{"compound": "clean Ru(0001)", "system": "TiCl4 adsorbed on a full inhibitor layer of butanethiol (bound by BuSH → C4H9S* + ½ H2; 5.7 per nm²), less one molecule per cell,, 1.57 nm² cell", "method": "transition-state theory on rev-vdW-DF2//r2SCAN+rVV10", "remark": "not checked against measurements; each molecule is taken to wait as the bound ion; it binds more strongly between the inhibitors; the adsorbed precursor is ionized, so this holds only at about one per cell; with estimated vibrations", "Arrhenius activation energy for molecular desorption (250 °C) [eV]": 0.73, "log10 of the rate coefficient for molecular desorption in s⁻¹ at 150 °C": 7.5, "log10 of the rate coefficient for molecular desorption in s⁻¹ at 250 °C": 9.2, "log10 of the rate coefficient for molecular desorption in s⁻¹ at 350 °C": 10.3}
{"compound": "lithium–argon neutral-atom pair in isolation", "system": "lowest electronic state found, relative to the separate atoms", "method": "scalar-relativistic LDA", "remark": "not checked against measurements", "interaction potential at an internuclear distance of 2 Å [eV]": 0.339, "interaction potential at an internuclear distance of 2.2 Å [eV]": 0.145, "interaction potential at an internuclear distance of 2.4 Å [eV]": 0.065, "interaction potential at an internuclear distance of 2.6 Å [eV]": 0.027, "interaction potential at an internuclear distance of 2.8 Å [eV]": 0.005, "interaction potential at an internuclear distance of 3 Å [eV]": -0.010}
{"compound": "Sn3Pd", "space_group": "#64", "system": "r2SCAN structure, axes b < c < a", "method": "LAK", "ballistic conductance per unit area across the (111) plane [×10¹⁵ S/m²]": 0.379}
{"compound": "gas-phase reaction AlH2(MeCp) → AlH + cyclo[C(CH3)CHCH2CHCH]", "method": "transition-state theory on PBE0-D3(BJ) with Lindemann falloff", "remark": "the same calculation in ωB97M-V missed its lab check on main-group rates; the saddle lies below the separated products; a bond opens before this saddle, over an unknown barrier", "log10 of the upper limit to the rate constant in s⁻¹ at 300 °C in 100 Pa of N2": -5.3}
{"compound": "Ruddlesden-Popper Sr3Ti2O7 with 1 La for Sr and 1 Sc for Ti in 2 formula units", "system": "lowest arrangement found, stress-free, space group P1", "method": "DFT (PBEsol)", "remark": "not checked against measurements", "lowest zone-center optical phonon frequency of the 24-atom cell without LO-TO splitting [cm-1]": 53, "highest Γ-point optical phonon frequency (24-atom cell, without LO-TO splitting) [cm-1]": 810}
{"compound": "gaseous Si(CH3)3(CH2SiH2CH2SiH2Cl)", "method": "ωB97X-D3(BJ)", "net dipole moment [D]": 0.96}
{"compound": "amorphous Al2O3 with 7.2 OH per nm²", "system": "reaction O-H* + IiPr → O* and (IiPr·H)* (IiPr = 1,3-diisopropylimidazol-2-ylidene), 2.22 nm² cell", "method": "ωB97M-V//r2SCAN+rVV10", "remark": "not checked against measurements; one patch of a glass that a learned potential made; the path is probably at a poor site; the slab has a lower form", "energy change of reaction from isolated reactants to adsorbed products [eV]": -1.88}
{"compound": "polar Pca2₁ ZrO2 containing Gd on 6.25% of cation sites together with compensating O-site vacancies on 1.56% of O sites", "system": "clamped to the polar phase's (111) plane at 0% biaxial strain, in its own lowest orientation, one quasi-random Zr30Gd2O63 cell", "method": "HSE06 on r2SCAN+rVV10 geometries", "remark": "not checked against measurements; 4f levels left out", "theoretical VBM–CBM gap (counting any defect levels) [eV]": 5.05}